compound	space group	functional	magnetic moment [μB/atom]
NbMoSi	#69	DFT-PBEsol	0.0